Computed values

Rb [Fddd] was studied in MS2, where its calculated E<sub>gap</sub> equals 0.00 eV. As measured, Rb (Im-3m) has a band gap of 0 eV (a metal, no gap).
Within PBEsol, BeMg<sub>3</sub>S<sub>2</sub>SeTe [Cm] is found to have a mean atomic volume of 23.4 Å³/atom.
Within PBEsol+DMFT, AsVZr [Fmmm] is found to have a maximum long-time d-shell magnetic moment in the paramagnetic phase of 0.210 Bohr magnetons, a maximum equal-time d-shell moment of 1.819 Bohr magnetons and a m*/m<sub>band</sub> of 1.186.
Within optB88-vdW, AuCaCsTe<sub>2</sub> [Cmme] is found to have a directionally averaged hole effective mass (harmonic mean) of 0.927 mₑ.
Within PBEsol, Na2LaBiSe4 [P2/m] is found to have a directionally averaged hole effective mass (harmonic mean) of 0.465 mₑ, a Voigt–Reuss–Hill shear modulus of 21.06 GPa, a Young's modulus (Voigt–Reuss–Hill average) of 52.99 GPa, a highest Γ-point phonon frequency of the simulation cell of 177.1 1/cm, a Poisson's ratio ν<sub>H</sub> in the Hill approximation of 0.258 and a polycrystalline longitudinal elastic wave velocity v<sub>l</sub> of 3.443 km/s.
Within PET-OMAD-S (machine-learned potential), ordered PbS<sub>0.8</sub>Te<sub>0.2</sub> [C2/m] is found to have a mean atomic volume of 27.2 Å³/atom.
Cr2In [I4/mmm] was studied in r²SCAN, where its E<sub>form</sub> equals 0.44 eV atom⁻¹.
Within r²SCAN, In<sub>3</sub>Li [Pm-3m] (remark: doubtful: the k-mesh, or the interpolation on it, may be too coarse) is found to have an electronic density of states near the Fermi level (within about 0.2 eV) of 0.415 states/eV per atom and an average v<sub>F</sub> of 11.42 10⁵ m/s.